Calculated properties

## TaWNb2Co6Al6 (I4mm)
PET-OMat-S (machine-learned potential) results
volume per atom: 13.9 A^3/atom

## Fe3Ni (Immm, orthorhombic)
r²SCAN results
density of states N(E) averaged over approximately EF ± 0.2 eV: 0.739 states/eV per atom
mean Fermi speed: 3.485 10⁵ m/s
spin polarization P close to the Fermi level: -65.40 %
largest single-site spin moment (m_max): 2.833 μB

## W5MoIr5Cu (Pm, monoclinic), vanadium atom occupying a W lattice site (site 5 of 5), 1/10 substitution
r²SCAN results
ΔE_sub: -0.46 eV

## InGa2AlAs4 (Pmm2, orthorhombic)
GW (G₀W₀@HSE06) results
calculated widest DOS gap near the Fermi level EF: 1.480 eV
calculated electronic gap between occupied and empty levels: 1.480 eV